DFT results

the magnesium molybdenum tungsten selenide Mg2MoWSe8 [C2, #5] was studied in rVV10, where its cell volume per atom equals 25 A^3/atom.
GeSi2C2Sn [P3m1] was studied in HSE06, where its cell volume per atom equals 15 A^3/atom.
Within MACE-MPA-0 (machine-learned potential), Cd5S4Te2Zn [P1, #1] is found to have a transverse sound velocity v_t of the polycrystalline aggregate of 1.768 km s⁻¹ and a Debye temperature from elastic constants of 194.5 K.
Within PBEsol, CuGaSe4Si [I-4, #82] is found to have a Debye temperature from elastic constants of 266.3 K.
ScIn2 intermetallic [P6/mmm, #191] was studied in OFR2, where its DOS near E_F (about ±0.2 eV) equals 0.466 states/eV per atom and its mean carrier speed at the Fermi energy equals 4.994 10⁵ m/s.
Within PBEsol, the aluminum oxide Al2O3 [R-3, #148] is found to have a static relative permittivity of 10. When Al2O3 (phase not stated) is measured, the static permittivity is 9.4 (ceramic, 293 K).
the lutetium scandium aluminum oxide LuSc2AlO6 [R3, #146] was studied in MACE-MPA-0 (machine-learned potential), where its E_f equals -3.5 eV atom⁻¹.
Within HSE06, CaYZn4 [F-43m] is found to have a DOS near E_F (about ±0.2 eV) of 0.348 states/eV per atom.